Calculated properties

[MACE-MPA-0 (machine-learned potential)] C2 Ge1 Nb1 in P3m1, no. 156, under biaxial strain of +2% in the (0001) plane: energy relative to the unstrained structure = 8.942 meV atom⁻¹, avg. in-plane stress (+ = tension) = 5.187 GPa
[PBEsol] Al5 Co4 Ni1 in P4/mmm, no. 123: electronic DOS in a window of about ±0.2 eV centered on the Fermi energy = 0.510 states/eV per atom, Voigt–Reuss–Hill shear modulus = 97.97 GPa, E_Hill = 250.6 GPa, elastic stiffness coefficient c11 = 297.1 GPa, elastic stiffness coefficient c12 = 115.2 GPa, elastic stiffness coefficient c13 = 162.7 GPa
[HSE06+D3] Cl2 F1 La1 in P63/mmc, no. 194, +1.6% biaxial strain in (0001), no Poisson relaxation: energy relative to the unstrained structure = 5.621 meV atom⁻¹, avg. in-plane stress (+ = tension) = 2.367 GPa
[PBEsol] Be1 Cd4 S5 in R3m, no. 160: calculated electronic band gap = 1.25 eV
[rMS-RPBEl] As2 Cd1 Cu2 Sr1 in P-3m1, no. 164: formation energy = -0.39 eV per atom
[PBEsol] Co3 Cu4 Ir1 Te8 in R-3m, no. 166: mean atomic volume = 23.6 Å³/atom
[LDA] Bi2O2Se in I4/mmm, +1.5% uniaxial strain along [100], other dimensions held: calculated minimum direct band gap = 1.180 eV
[PET-MAD-S 1.6 (machine-learned potential)] Ga4 Sb2 Sn1 Te1 in Cm, no. 8: mean atomic volume = 29.8 Å³/atom
[HLE17] zinc-blende beryllium telluride: direction-averaged hole mass mh (harmonic mean) = 0.344 m_0
[HSE06] Ba1 S3 Sn1 in Cmcm, no. 63: formation energy = -1.15 eV per atom
[HSE06] O8 Ti1 Zr3 in P-43m, no. 215, under biaxial strain of +1.2% in the (001) plane (remark: doubtful): direction-averaged hole mass mh (harmonic mean) = 2.604 m_0
[rev-vdW-DF2] Hf2 S2 Se4 Ta1 in Cm, no. 8: lattice parameter a = 18.69 Å, lattice constant b = 3.594 Å, unit cell dimension c = 6.120 Å, theoretical density = 7.416 g cm⁻³, average nearest-neighbour interatomic distance = 2.576 Å, interaxial angle β in the conventional cell = 90.38 degrees